| compound | space group | case | functional | remark | result |
|---|---|---|---|---|---|
| TiAgCu4 | #216 | neutral V_{Ti}, 24-atom cell | r²SCAN | - | electronic DOS in a window of about ±0.4 eV centered on the Fermi energy 0.582 states/eV per atom |
| Ba2Ag4BiAs3 | #115 | - | BEEF-vdW | doubtful | electronic DOS in a window of about ±0.4 eV centered on the Fermi energy 0.291 states/eV per atom |
| Mg3RhAg | #63 | neutral V_{Mg} (next to 2 Ag, 9 Mg and 3 Rh), 30-atom cell | optB88-vdW | - | electronic DOS in a window of about ±0.4 eV centered on the Fermi energy 0.410 states/eV per atom |
| HfTi2V2N5 | #139 | - | rev-vdW-DF2 | - | electronic DOS in a window of about ±0.4 eV centered on the Fermi energy 0.584 states/eV per atom |
| MgCu2In | #194 | - | r2SCAN+rVV10 | - | electronic DOS in a window of about ±0.4 eV centered on the Fermi energy 0.266 states/eV per atom |
| SrAuCuSi2 | #119 | - | rev-vdW-DF2 | - | electronic DOS in a window of about ±0.4 eV centered on the Fermi energy 0.323 states/eV per atom |
| Ba5Ga2Al3Sn | #187 | - | r2SCAN+SOC | - | electronic DOS in a window of about ±0.4 eV centered on the Fermi energy 0.376 states/eV per atom |
| Pt5Zn2Al | #55 | - | r²SCAN | - | electronic DOS in a window of about ±0.4 eV centered on the Fermi energy 0.355 states/eV per atom |
| TiMoAl4 | I-4m2 | neutral Al vacancy (next to 8 Al and 4 Mo), 48-atom cell | r2SCAN+SOC | - | electronic DOS in a window of about ±0.4 eV centered on the Fermi energy 0.564 states/eV per atom |
| Ta12MoW5 | P-1 | far pair | LDA | - | electronic DOS in a window of about ±0.4 eV centered on the Fermi energy 0.925 states/eV per atom |
| Ca3Al4Sn2 | #157 | Ga_{Sn}, 1 in 6 | LDA | - | electronic DOS in a window of about ±0.4 eV centered on the Fermi energy 0.344 states/eV per atom |
| Mn4CuS8 | #216 | - | PBEsol | not the ground state | electronic DOS in a window of about ±0.4 eV centered on the Fermi energy 0.680 states/eV per atom; spin polarisation of the electronic states near the Fermi level -9.98 %; maximum site-projected spin moment 1.246 μB |